formula  system  method  remark  Ga 1s BE shift (initial state only) vs. mean Ga BE of the defect-free film [eV]  initial-state contribution to the Ga 1s binding energy shift, referenced to the same atom with no defect present [eV]
low-density amorphous structure of InGaZnO4 at 5.24 grams per cubic centimetre  Ga atom (bonded to 4 O; 3.43 Å from the defect) at an O vacancy holding one H (charge +1; as H on metal; the missing O was bonded to 1 In, 1 Ga and 1 Zn; nearest metals Zn at 1.8 Å, In at 2.0 Å, Ga at 2.8 Å, Zn at 3.0 Å and Zn at 3.3 Å)  r²SCAN  not checked against measurements; a learned potential made the glass; the structure isn't a minimum in HSE06; without the cell's charged background, about 0.2 eV higher per unit of positive charge; with the core hole its sign may differ  -0.06  0.11